Simulation summary

BaLaO in P4/nmm by DFT (r2SCAN) (remark: the magnetic order is undecided) → magnetic moment 0.23 μB/atom